Calculated properties

a Ti2V2C3(010) slab (C2/m) (7.5 Å film) was studied in HSE06 (remark: doubtful: it includes the strain energy of another functional's geometry), where its E_surf equals 3.60 J m⁻².
Within vdW-DF2, a neutral oxygen-site vacancy (VO) (4-fold site) in LiRuBi2O6 (P21/c) (40-atom cell) (remark: not the ground state; doubtful: the moment doesn't fit the electron count, so bands are partly filled on this k-mesh) is found to have a calculated energy gap between occupied and unoccupied states of 0.000 eV.